{"formula": "rutile germanium(IV) oxide", "case": "Ni_Ge, spin-polarized, total moment 0 μB at charge state 0 and 1 μB at charge state -1", "xc": "DD-r2SCAN", "(0/-) charge transition level above the VBM [eV]": 1.41, "(0/-) charge transition level below the CBM [eV]": 3.59}
{"formula": "theta-aluminum(III) oxide", "sg": "C2/m", "case": "Mg_Al–Si_Al pair, charge +1, spin 1/2, on the Al site with 4 O at a mean 1.77 Å and the Al site with 6 O at a mean 1.93 Å, about C1 symmetry, nucleus: Si with 4 O at 1.62 to 1.67 Å, part of the defect, 4.38 Å from the atom with the most spin", "xc": "PBEsol on HSE06 geometries", "remark": "HSE06, which gave the structure, may spread the hole too far", "site spin magnetisation (Voronoi-cell integration) [electrons]": 0.000}
{"formula": "amorphous In-Zn oxide (In:Zn = 1:3)", "case": "O atom (bonded to 1 In and 3 Zn; 2.81 Å from the defect) at interstitial H (charge -1; as H on metal; nearest metals Zn at 1.6 Å, Zn at 1.9 Å, In at 2.2 Å, Zn at 3.0 Å and Zn at 3.1 Å)", "xc": "r2SCAN meta-GGA", "remark": "not checked against measurements; a learned potential made the glass; usually not the lowest form at this charge; without the cell's charged background, about 0.2 eV higher per unit of positive charge; with the core hole its sign may differ", "initial-state oxygen 1s core-electron binding energy minus its mean value in the film without defects [eV]": 0.34, "O 1s binding energy shift in the initial-state approximation, relative to the same atom without the defect [eV]": -0.09}
{"formula": "amorphous SiO₂ surface bearing 4.1 OH groups per nm²", "case": "reaction O-H* + O-Fe(C5H5)* → (O)2Fe* + CpH (later ligand exchange; following O-H* + FeCp2 → O-Fe(C5H5)* + CpH; the grafted Fe is bonded to one O and one OH of the surface), surface supercell of 1.45 nm²", "xc": "ωB97M-V//r2SCAN+rVV10", "remark": "not checked against measurements; its electronic state is in doubt; one patch of a glass that a learned potential made", "energy of reaction to the separated products, best of the sites examined [eV]": 0.93}
{"formula": "titanium diboride (TiB₂)", "sg": "P6/mmm", "case": "In diffusion by exchange with a vacancy, substitutional on the Ti site, paired with V_Ti", "xc": "r2SCAN meta-GGA", "QTAIM (Bader) net atomic charge of In at the saddle point [e]": 0.99, "μ(In) at the transition state [μ_B]": 0, "V_rel (saddle point) [Å³]": 10.9, "shortest In-B interatomic distance at the saddle point [angstrom]": 2.37, "shortest In-Ti interatomic distance at the saddle point [angstrom]": 2.63}
{"formula": "β-Si₃N₄(0001) with 6.0 NH₂/nm² and 6.0 NH/nm²", "case": "band of the scissor of NH2 bonded to Si (7 modes per cell) at the reacting site before the step N-H* + HfI4 → N-HfI3* + HI, simulation cell of 1.5 nm²", "xc": "DFT (PBEsol)", "remark": "not checked against measurements; rough, from few k-points", "sum of the two in-plane components of the infrared intensity per cell [km/mol]": 48}
{"formula": "gas-phase oxidative addition of CH₃OH to the acetylacetonate complex Ir(C₂H₄)(acac), yielding IrH(C₂H₄)(CH₃O)(acac)", "case": "acac: acetylacetonate", "xc": "transition-state theory with Eckart tunneling on ωB97M-V//ωB97X-D3(BJ)", "remark": "this method missed its lab check on rates; overstated, as the saddle lies below the reactants; may be far slower at low pressure", "log10 per-collision reaction probability (HPL, 100 °C)": -0.1, "log10 per-collision reaction probability (HPL, 200 °C)": -0.9, "log10 per-collision reaction probability (HPL, 300 °C)": -1.7, "log10 per-collision reaction probability (HPL, 400 °C)": -2.2}
{"formula": "Mo3Al", "sg": "Pm-3n", "case": "Ni migration by the vacancy mechanism, on Mo's site, paired with a vacancy of Mo", "xc": "r2SCAN meta-GGA", "μ(Ni) at the transition state [μ_B]": 0, "V_rel (saddle point) [Å³]": -4.0, "shortest Ni-Mo interatomic distance at the saddle point [angstrom]": 2.40, "shortest Ni-Al interatomic distance at the saddle point [angstrom]": 2.46}
{"formula": "ML TiOI₂ (structure type: NbOI₂)", "case": "structural relaxation initialized in a polar state", "xc": "r2SCAN+rVV10", "remark": "not checked against measurements", "minimum Ti–O distance for 6-fold coordinated Ti [angstrom]": 1.71, "longest Ti–O contact around Ti in 6-fold coordination [angstrom]": 2.10, "Ti–I bond distance, Ti coordination number 6 [angstrom]": 2.80}
{"formula": "a-BN with sp² hybridization", "case": "reaction B-N + HCl → B-Cl + H-N of one molecule with one B-N bond, single reaction site picked for a low TS: breaking bond 1.45 Å, first shell of attacked B 3 N, first shell of leaving N 3 B, angles to the bond at leaving atom 112° and 115°", "xc": "PBE0-D3(BJ) on r2SCAN+rVV10 geometries", "remark": "the same calculation in r2SCAN+rVV10 missed its lab check on reaction energies; the glass is a bond-switching model; the molecule falls apart with next to no barrier; the attacked bond doesn't fully break", "energy change on reaction, starting from the free gas and the gas-free glass (negative when favoured) [eV]": -1.01}
{"formula": "interstitial H near the interface of Al2O3 on In0.5Ga0.5As(110)", "case": "0.2 Å into the amorphous Al2O3 from interface 2, the lower (110) face of In0.5Ga0.5As against Al2O3, bonded to 1 As at charge +1, bonded to 1 Al + 1 Ga at charge -1", "xc": "HISS", "remark": "one site in one model; includes a wider rearrangement of the stack; the same calculation in HSE06 missed its lab check", "trap energy E_T − E_V for the +1/-1 transition, with respect to the In₀.₅Ga₀.₅As valence band [eV]": 0.72}
{"formula": "amorphous In-Ga-Zn oxide (In:Ga:Zn = 5:1:6)", "case": "O atom (neighbours Zn at 1.98 Å (which has 3 O), Zn at 1.99 Å (4 O), Zn at 2.02 Å (4 O), In at 2.30 Å (6 O); 2.33 Å from the defect) at an O vacancy holding one H (charge +1; as H on metal; the missing O was bonded to 4 Zn; nearest metals Zn at 1.9 Å, Zn at 1.9 Å, Zn at 1.9 Å, Zn at 2.2 Å and Ga at 3.4 Å)", "xc": "HSE06 on r2SCAN geometries", "remark": "such values missed their lab check; a learned potential made the glass", "¹⁷O quadrupole coupling constant (C_Q) [MHz]": -2.28, "η_Q": 0.59}